Task: estimate the transition-state theory on rev-vdW-DF2//r2SCAN+rVV10 (no better than guessing on published processes) result for the initial uptake of tricarbonyl(trimethylenemethane)ruthenium after the inhibitor 2,2,6,6-tetramethyl-3,5-heptanedione (enol) (100 Pa; a full layer wherever it stays) on bare Ru(0001) versus methylated amorphous SiO2 (a model of SiOCH), with 2.8 Si-CH3 and 1.4 OH per nm² (precursor at 10 Pa) (remark: this method missed its lab check on sticking probabilities; first steps on ideal surfaces, not a film's selectivity; one patch of a glass that a learned potential made; the slab may have a lower form; this approach missed its lab check on selectivity; uptake on Ru(0001) is rough; uptake on SiOCH may be too low).
Answer: log10 of the uptake rate on Ru(0001) over that on SiOCH (150 °C) -13.0

Task: estimate the ωB97M-V//ωB97X-D3(BJ) result for the gas-phase dissociation Ru(CO)4(SMe2)⁺ → Ru(CO)3(SMe2) + CO⁺ (remark: not checked against measurements).
Answer: dissociation energy at 0 K 8.74 eV

Task: estimate the r2SCAN + spin-orbit coupling + a Boltzmann size-effect model result for CrB-type TaB (monocrystalline, zero surface specularity, mean over crystallographic orientations) (remark: not checked against measurements; its bulk resistivity comes from a calculation that missed its lab check).
Answer: thin-film resistivity at 295 K (5 nm thick) 27.4 μΩ cm, thin-film resistivity at 295 K (10 nm thick) 19.8 μΩ cm, thin-film resistivity at 295 K (20 nm thick) 15.5 μΩ cm and thin-film resistivity at 295 K (50 nm thick) 12.8 μΩ cm

Task: estimate the r2SCAN+rVV10//rev-vdW-DF2 result for the ligand dissociation step AlH(acac)(ad) → AlH(ad) + acac(ad) on the Al/Ni-terminated (110) face of NiAl (acac: acetylacetonate) (remark: the same calculation in rev-vdW-DF2 missed its lab check).
Answer: activation barrier from the adsorbed reactant 1.69 eV